DFT results

H2O2 adsorbed on Ir(111) already carrying 7.8 CO adsorbates per square nanometre, 1.03 nm² cell; r2SCAN+rVV10//rev-vdW-DF2 (remark: the same calculation in rev-vdW-DF2 missed its lab check on clean surfaces); adsorption energy (negative if bound): -0.62 eV
product complex of the gas-phase ligand exchange Rh(hfac)(CO)2 + SiH2I2 → RhI(CO)2 + SiH2IOC(CF3)(CHC(CF3)(O)), singlet; hfac: hexafluoroacetylacetonate; PW6B95-D3(BJ)//ωB97X-D3(BJ) (remark: not checked against measurements); enthalpy at 298 K relative to the separated reactants: -51.2 kJ/mol
Ta(110) + 9.8 O/nm² (adsorbed on the bare surface), 0.92 nm² cell; r2SCAN+rVV10 (remark: from a provisional projection); mean O-Ta ICOHP (added O bonded to 3 Ta): -4.66 eV; mean O-Ta bond order ICOBI (added O bonded to 3 Ta): 0.57
luzonite Ga0.75Al0.25As, Pt atom occupying an Al lattice site (Pt_{Al}), an ordered alloy; DD-RSH-CAM (remark: a charge may not be stable); highest stable charge: 2 e
rhombohedral LaAlO3 (space group R-3c), Ca on La's site next to Si on Al's site, charge 0, atom: Ca with 12 O at 2.49 to 2.88 Å, part of the defect; r2SCAN; Bader charge of Ca (ground state): 1.62 e
monoclinic HfO2 (space group P21/c), Sn on Hf's site next to Sn on Hf's site, in its lowest form at each charge; DD-r2SCAN (remark: not checked against measurements); relaxation volume (charge 0): 0.2 Å³; slope of the formation energy with tensile biaxial strain in the (001) plane (charge 0): 76 meV/%; slope of the formation energy with tensile strain under uniaxial stress along [100] (charge 0): 1 meV/%
breaking of the In-As bond in a cluster model of InAs, In(OH)2(H2O)-AsH2, on reaction with OH⁻ in the aqueous phase, 2 further explicit waters, etchant at 1 mol/L, hydrolysis; PBE0-D3(BJ)/SMD//B3LYP-D4 (remark: this method missed its lab check; includes the metal's uptake of water; the metal may hold too few waters); Gibbs energy of the reactant complex relative to the separated reactants (25 °C): -46.8 kJ/mol; Gibbs energy of the intermediate relative to the separated reactants (with the bond broken and no new group other than water on the metal, 25 °C): 60.6 kJ/mol; Gibbs energy of the second transition state relative to the separated reactants (H transfer, 25 °C): 70.9 kJ/mol; Gibbs energy of the product complex relative to the separated reactants (25 °C): 12.8 kJ/mol
Sn_Ta in a-Ta4N, mean over sites; RPBE on r2SCAN geometries (remark: not checked against measurements; a learned potential made the glass; other atoms move most in some hops; some hops don't start from their lowest state; only 2 sites gave a value; sites were chosen for an easy hop of the host's atom); barrier to hop into a neighbouring Ta vacancy: 1.05 eV
the gas-phase silylation Ni(acac)2 + SiH2Cl2 → Ni(SiHCl2)(acac) + Hacac, Hacac: acetylacetone (enol), acac: acetylacetonate; transition-state theory with Eckart tunneling on PW6B95-D3(BJ)//ωB97X-D3(BJ) (remark: not checked against measurements; a ground state's spin is unsure; needs a change of spin, so may be far slower); log10 of the rate constant in cm³ molecule⁻¹ s⁻¹ (100 °C, triplet path, high-pressure limit): -32.8; log10 of the rate constant in cm³ molecule⁻¹ s⁻¹ (200 °C, triplet path, high-pressure limit): -29.1; log10 of the rate constant in cm³ molecule⁻¹ s⁻¹ (300 °C, triplet path, high-pressure limit): -26.7; log10 of the rate constant in cm³ molecule⁻¹ s⁻¹ (400 °C, triplet path, high-pressure limit): -25.0
amorphous SiO2 with 4.1 F per nm², Si atom (bonded to 3 O and C) of intact adsorbed (3-aminopropyl)triethoxysilane, coverage 0.69 per nm²; r2SCAN on r2SCAN+rVV10 geometries (remark: one small patch, and a learned potential made the glass; the surface is metastable, as it has a lower form); Bader charge of Si (ground state): 3.09 e; Bader charge of Si (with the core hole, counting its charge): 2.93 e; adsorbate's gain of Bader electrons with the core hole (which overstates the charge transfer): 0.07
product complex of the gas-phase protolysis Al(CH3CH(CH3)O)(CH3)2 + HBr → Al(CH3)2Br + CH3CH(CH3)OH, singlet; ωB97X-D3(BJ); entropy at 298 K and 1 bar relative to the separated reactants: -156.1 J/(mol K); total Hirshfeld charge on the first reactant's atoms: 0.08 e
ferroelectric Pca2_1 HfO2(111) film sandwiched between Ru(0001) electrodes under short-circuit conditions, 6 cation planes thick, hcp Ru strained to fit the film, abrupt single-domain model, polarization counted from cubic fluorite, with 1/2 H added for each outermost cation at its top interface, at the bottom electrode; PBEsol with a finer k-mesh on r2SCAN+rVV10 geometries (remark: the same calculation in r2SCAN+rVV10 missed its lab check; includes any change in the interface's bonding); change in the electron barrier on polarization switching (pointing away from the electrode minus toward it): -0.20 eV
amorphous Ga-Zn oxide (Ga:Zn = 1:1), Ga atom (neighbours O at 1.77, 1.82 and 1.88 Å; H at 1.60 Å; nearest metal Zn at 2.93 Å; 1.59 Å from the defect) at an O vacancy holding one H (charge +1; as H on metal; the missing O was bonded to 2 Ga and 1 Zn; nearest metals Ga at 1.6 Å, Ga at 2.0 Å, Zn at 2.5 Å, Zn at 3.1 Å and Zn at 3.3 Å); LAK ΔSCF on r2SCAN geometries (remark: not checked against measurements; a learned potential made the glass; without the cell's charged background, about 0.2 eV higher per unit of positive charge); core-level Ga 2p binding-energy shift (relative to its element's mean in the defect-free film): 0.23 eV
Si0.5Ge0.5(100), with OH on each dimer's Si and H on its Ge, on alternate sides of the row, band of the Si-O stretch of OH bonded to Si (mixed with the bend of OH bonded to Si; motion of the slab's own bonds; the lower in wavenumber of 2 such; 3 modes per cell) at the reacting site before the step O-H* + SiMe3(NMe2) → O-SiMe3* + HNMe2, 1.2 nm² cell; r2SCAN+rVV10 (remark: one random arrangement of the alloy); mean length of the stretching bonds: 1.660 Å; Cartesian force constant between the bond's two atoms (along the bond): 24.3 eV/Å²; share of the named motion in the band: 56 %
beta-Si3N4, C–Ge defect pair (C_{Si}–Ge_{Si}), in its lowest form at each charge; r2SCAN (remark: not checked against measurements); relaxation volume (charge 0): -6.9 Å³; slope of the formation energy with tensile biaxial strain in the (001) plane (charge 0): 168 meV/%; slope of the formation energy with tensile strain under uniaxial stress along [100] (charge 0, minimum over orientations): 34 meV/%; slope of the formation energy with tensile strain under uniaxial stress along [100] (charge 0, maximum over orientations): 61 meV/%
solid Sr(C9H10BN6)2 (C9H10BN6 has SMILES c1cnn([BH-](n2cccn2)n2cccn2)c1), molecular crystal, space group P21/c, 4 formula units per primitive cell; rev-vdW-DF2 (remark: this method missed its lab check on differences between like compounds; melting and decomposition are ignored; this method overstates metal-organics' vapor pressures, on average over tenfold; this functional's sublimation energies depend on the pseudopotentials); log10 of the vapor pressure in Pa (25 °C): -8.0; log10 of the vapor pressure in Pa (150 °C): 0.0; log10 of the vapor pressure in Pa (200 °C): 2.0; log10 of the vapor pressure in Pa (250 °C): 3.6; sublimation temperature at a vapor pressure of 1 Torr: 477 K
B1 MgO, Li–vacancy defect pair (Li_{Mg}–V_{O}), charge 0, spin 1/2, about C4v symmetry, nucleus: O with 5 Mg at 2.06 to 2.10 Å and 1 Li at 2.15 Å, 4.78 Å from the atom with the most spin, mean of 4 alike; r2SCAN on HSE06 geometries (remark: in a test radical the isotropic part was over 25% off the all-electron value); isotropic ¹⁷O hyperfine coupling a: -11.2 MHz; axial ¹⁷O hyperfine coupling b (A∥ = a + 2b): -2.54 MHz
the gas-phase insertion NiCl2 + SiF2 → Ni(SiClF2)Cl; transition-state theory with Eckart tunneling on ωB97M-V//ωB97X-D3(BJ) (remark: this method missed its lab check on rates; in ωB97M-V at 300 °C it's limited by collisions, so only an upper bound; needs a change of spin, so may be far slower; overstated, as the saddle lies below the reactants; may be far slower at low pressure); log10 of the reaction probability per collision (100 °C, triplet path, high-pressure limit): 0.0; log10 of the reaction probability per collision (200 °C, triplet path, high-pressure limit): 0.0; log10 of the reaction probability per collision (300 °C, triplet path, high-pressure limit): 0.0; log10 of the reaction probability per collision (400 °C, triplet path, high-pressure limit): 0.0
short-circuited TaN(111)/Hf0.5Zr0.5O2(001)/TaN(111) capacitor with a polar Pca2_1 film and Ta-terminated electrodes, 8 cation planes thick, ordered alloy, rock-salt TaN strained to fit the film, abrupt single-domain model, polarization counted from cubic fluorite, with 1/2 O removed and 1/2 N added for each outermost cation at its top interface; LDA on r2SCAN+rVV10 geometries (remark: not checked against measurements; an electrode reconstructed); energy difference between the polarities (polarized up minus down): 0.79 J/m²
[VO(NH2OH)(H2O)4]2+ (solvent: water), distorted octahedral, doublet, ligand bound by 1 O on N, protonated at amine N; ligand, in any protonation state: hydroxylamine; B3LYP-D4/C-PCM with no outer waters; highest harmonic wavenumber: 3829 cm-1
breaking of the Si-O bond in a cluster model of SiO2, Si(OSiH3)F2-OSiH3, on reaction with HF2⁻ in the aqueous phase, no further explicit waters, etchant at 1 mol/L, associative path; ωB97M-V/SMD//B3LYP-D4 (remark: this method missed its lab check; with so few waters the separated reactants lie too high, so the etchant seems too reactive); Gibbs energy of the third transition state relative to the separated reactants (Si-O breaks, 25 °C): -12.1 kJ/mol; Gibbs energy of the product complex relative to the separated reactants (25 °C): -31.9 kJ/mol
ordered In0.125Al0.875N (space group Cm, #8), Se atom occupying a N lattice site (Se_{N}), an ordered alloy, on the 2a site with 4 Al neighbours at a mean 1.94 Å; r2SCAN; distance from the Se atom to its nearest neighbour, Al (charge +1): 2.31 Å; displacement of the Se atom from the lattice site (charge +1): 0.10 Å
hexagonal La2O3(0001) hydroxylated to 10.0 OH groups/nm², Ta atom (in C6H19N3OTa; bonded to 3 N and O, and to 2 O of the surface) of the adsorbed product of the step O-Ta(NMe2)4* + H2O → O-Ta(NMe2)3(OH)* + HNMe2 (earlier: Ta(NMe2)5 binds at O-H and loses NMe2 as HNMe2), coverage 0.83 per nm²; HSE06 ΔSCF on r2SCAN+rVV10 geometries (remark: not checked against measurements; one of several forms of this termination; the surface is metastable, as it has a lower form; the product may have lower forms; a little less sure, as it converged slowly; less sure for a transition metal in a compound); core-level Ta 4f7/2 binding-energy shift (relative to Ta bonded to 5 N in gaseous Ta(NMe2)5): -0.83 eV
F diffusion along the coherent interface of W(001) with TiN(001), matched at 1:1 surface cells, rotated by 0°, TiN strained by 5.9% and 5.9%; RPBE (remark: the same calculation in r2SCAN missed its lab check; an idealized interface; metastable, as the host can rebuild around the defect); activation energy including any defect formation (along [010]): 0.69 eV; activation energy including any defect formation (along [-100]): 0.69 eV; activation energy in the easiest direction minus the bulk's: -0.45 eV; activation energy in the easiest direction minus the bulk's, plus the segregation energy: -2.28 eV